DFT results

Within r2SCAN, MoCrP2 (space group #194) is found to have a formation enthalpy of -0.63 eV/atom.
C7H6FNS (space group #2) was studied in r²SCAN+rVV10, where its formation enthalpy equals -0.17 eV/atom.
Nb2Ni3Si (space group P63/mmc) was studied in r2SCAN, where its formation enthalpy equals -0.50 eV/atom.
FePd4Zn (space group #123) was studied in r2SCAN, where its formation enthalpy equals -0.31 eV/atom.
ordered Cs0.5Rb1.5Se (space group #26) was studied in r²SCAN+rVV10, where its formation enthalpy equals -1.29 eV/atom.
NaCuPuTe3 (space group #63) was studied in r²SCAN+rVV10, where its formation enthalpy equals -0.90 eV/atom.
Within r²SCAN+rVV10, Ag5GaTe6 (space group #12) is found to have a formation enthalpy of -0.07 eV/atom.
LaSbO3 (space group #160) was studied in r2SCAN, where its formation enthalpy equals -2.53 eV/atom.
Pd4Au2Zn3 (space group #12) was studied in r2SCAN, where its formation enthalpy equals -0.39 eV/atom.
Within r2SCAN, Cs2VO4H (space group #36) is found to have a formation enthalpy of -2.14 eV/atom.
La6RuIr2 (space group #14) was studied in r2SCAN, where its formation enthalpy equals -0.52 eV/atom.
Within r2SCAN, SrAg3Ga (space group I4mm) is found to have a formation enthalpy of -0.23 eV/atom.